According to PBEsol, the (001) surface of RhPt8Al2 (C2/m) (11.8 Å film) has a N(E) within ~0.2 eV of E_F of 0.886 states/eV per atom.
At the MVS level, Si on the Al site in Ti6RuAlC4 (#187) (on 1 of 4 sublattice sites) shows a N(E) within ~0.4 eV of E_F of 0.356 states/eV per atom.
According to PBEsol, Ni3AlTe4 (#121) has a N(E) within ~0.4 eV of E_F of 0.798 states/eV per atom.
At the HSE06 level, the (11-20) surface of HgZn4Se2Te3 (R3m) (4.2 Å film) shows a nearest-neighbor distance averaged over all atoms of 2.509 Å, a geometric slab thickness excluding atomic radii of 3.150 Å and a min. internuclear distance of 2.382 Å.
At the PBEsol level, the neutral O interstitial in Pd5Sn7 (#107) (36-atom host supercell) shows a N(E) within ~0.4 eV of E_F of 0.360 states/eV per atom.
According to HSE06, the ordered Rb0.5Na2.5As (010) surface (#71) (13.4 Å thick) has a calculated bandgap of 0.58 eV.
According to LDA, HfAu5 (C2/m) has a calculated bandgap of 0.00 eV.
At the r2SCAN level, Zn on the Ru site in CsCl-type RuSi (on 1 of 16 sublattice sites) shows a substitution energy of 3.46 eV.
According to r2SCAN, Br on the I site (site 2 of 2) in Rb2InBiI6 (#146) (on 1 of 24 sublattice sites) has a substitution energy of -0.41 eV.
According to r2SCAN, a neutral Y-site vacancy (next to 3 C) in Y6C2N (#12) (36-atom host supercell) (remark: doubtful: the average over energy may be far from the value at the Fermi level itself, and can even change the other way) has a N(E) within ~0.4 eV of E_F of 0.689 states/eV per atom.
At the PET-OMat-S (machine-learned potential) level, Ca on the Sn site in RuSn2 (#140) (on 1 of 16 sublattice sites) shows a substitution energy of -0.44 eV.
At the HSE06 level, In4Al3Sb7 (#44) shows a calculated maximum bandgap in the neighbourhood of the Fermi energy of 1.022 eV and a calculated energy gap between occupied and unoccupied states of 1.022 eV.
According to PET-OMat-S (machine-learned potential), ordered InGa3As0.5P0.5Bi3 (#44) has a bulk elastic modulus of 37 GPa.
Measurements on bulk GeTe (R3m) find an optical gap of 0.8 eV (crystalline, approximate absorption edge, probably Burstein-shifted above the true gap). At the rVV10 level, a 2D sheet of GeTe (#166) (2 ML) shows a calculated bandgap of 0.18 eV.
At the r2SCAN level, a neutral Au-on-In antisite in Au7CuIn2Sb2 (#12) (24-atom host supercell) shows a N(E) within ~0.4 eV of E_F of 0.402 states/eV per atom.
At the TM level, Zr6IrBi2 (#189) shows a formation energy per atom of -0.56 eV atom⁻¹.
According to EAM (force field), Ti12Mo2FeNi (#65) has an arithmetic mean of the Voigt and Reuss shear moduli of 40.80 GPa, an E_Hill of 110.4 GPa, a max. Γ phonon freq. (computed cell) of 305.0 cm^-1, a Ti6MoFe–Ti6MoNi mixing energy (I4/mmm endmembers as reference) of 0.053 meV per atom, a VRH Poisson's ratio of 0.353 and a longitudinal acoustic velocity (polycrystalline average) of 5.697 km s⁻¹.
At the r2SCAN level, a neutral Se-site vacancy (site 1 of 3) in Y6BiSe5 (#12) (36-atom supercell, elemental reference states) shows a formation energy of 4.23 eV.
According to PBEsol+D3, BaSrSnO4 (#63) (remark: doubtful) has a hole effective mass (harmonic mean over directions) of 1.360 mₑ.
At the r2SCAN level, a neutral Rh-on-Ir antisite in Ir2RhGa4 (#139) (28-atom supercell, elemental reference states) shows a formation energy of -0.54 eV.
At the PBEsol level, a (100)-oriented slab of ordered W0.5Mo0.5 (ca. 8 Å thick) shows a N(E) within ~0.2 eV of E_F of 1.093 states/eV per atom.
At the HSE06 level, TiNb2Mo2Co (#139) shows a formation energy per atom of -0.04 eV atom⁻¹.
At the mBEEF level, a neutral Au-site vacancy (site 3 of 3) in Ca2MgAu4Ga3 (#115) (30-atom host supercell) shows a N(E) within ~0.4 eV of E_F of 0.424 states/eV per atom.
According to BEEF-vdW, Sr2Pd3ZnAlGa3 (Cm) (remark: doubtful: it includes the strain energy of another functional's geometry) has a formation energy per atom of -0.59 eV atom⁻¹.
At the optB88-vdW level, Sn substituting for Mn in B2 NiMn (Pm-3m) (1 in 16) (remark: doubtful) shows a net spin magnetization integrated over the cell of 64.47 Bohr magnetons.
At the r2SCAN+SOC level, the Sc5GaTe4 (100) surface (#87) (9.1 Å thick) shows a N(E) within ~0.2 eV of E_F of 0.669 states/eV per atom.
At the HSE06 level, the Ti3Pd3Ge2Si (10-10) surface (#189) (11.3 Å thick) shows a vacuum work function of 3.63 eV.
Experiment gives undoped ZrSiO4 (phase not stated) a band gap of 6.5 eV. At the PBEsol level, Cr on the Si site in reidite (ZrSiO4) (on 1 of 8 sublattice sites) (remark: doubtful) shows a calculated maximum bandgap in the neighbourhood of the Fermi energy of 1.110 eV.
At the r2SCAN+D3(BJ) level, Sb on the Te site (site 2 of 3) in ordered Hf0.5Zr0.5Se0.5Te1.5 (#8) (on 1 of 18 sublattice sites) shows a unit cell dimension a of 14.88 Å, a lattice parameter b of 3.915 Å, a unit-cell edge length c of 6.795 Å, a ⟨d⟩ from the doped site to its 3 NNs of 2.858 Å and a relative variation of the volume per atom of -1.042 %.
According to PET-MAD-S 1.6 (machine-learned potential), Li2RaGeSe4 (#121) has an arithmetic mean of the Voigt and Reuss shear moduli of 15.47 GPa, an E_Hill of 41.11 GPa, a c11 of 57.56 GPa, a c12 of 30.13 GPa, a c13 of 32.53 GPa and a c33 of 53.63 GPa.
According to PBEsol, a neutral Se-on-Ni antisite (4-fold site) in AgNi5Se8 (#119) (28-atom supercell, elemental reference states) has a formation energy of 1.25 eV.
According to PBEsol, a neutral Cu-site vacancy in Y5Co2Cu (#69) (32-atom supercell, elemental reference states) (remark: doubtful: it relaxed to a cell whose proportions differ from the given one's by over 8%) has a formation energy of 1.22 eV.